DFT results

In experiments on Nb2O5 (phase not stated), the electron affinity is 4.25 eV (from conduction band minimum versus vacuum). Within revPBE, R-Nb$_2$O$_5$(100) (space group C2/m, No. 12) (12.9-Å-thick slab) is found to have an electron affinity (EA) of 4.15 eV. In3Ga3Al2N8 (space group P3m1) was studied in DFT-PBE, where its calculated largest eigenvalue gap in the neighborhood of the Fermi level equals 0.451 eV and its calculated HOMO-LUMO gap equals 0.451 eV. Within DFT-PBEsol, a C substitutional on N (site 1 of 6) in trigonal Ga$_2$AlN$_3$ (space group P3m1, No. 156) (sublattice concentration 1/24) is found to have a unit-cell parameter a of 3.158 angstrom, a cell length c of 15.46 angstrom, a ⟨d⟩ from the doped site to its 4 NNs of 1.956 angstrom and an atomic volume change ΔΩ/Ω$_0$ of 0.540 %. A 2D sheet of monoclinic ordered Mg$_{0.5}$Zn$_{0.5}$Cl$_2$ (space group C2/m, No. 12) (1-layer slab) was studied in PET-MAD-S 1.6+D3(BJ) (machine-learned potential), where its E$_f$ equals -1.76 eV atom⁻¹.